Simulation summary

HSE06 hybrid DFT run on wurtzite AlN, C–O complex (C(N)–O(N)), charge +1, spin 1/2, about C1 symmetry, nucleus: N with 4 Al at 1.89 to 1.91 Å, 3.0 Å from the atom with the most spin finished: nitrogen-14 hyperfine interaction tensor eigenvalue closest to zero = 3.80 MHz, principal component of A(¹⁴N) with the second-largest magnitude = 3.87 MHz, largest-magnitude principal value of the ¹⁴N hyperfine tensor = 14.5 MHz, core-polarization contribution to the ¹⁴N isotropic hyperfine coupling constant = -3.40 MHz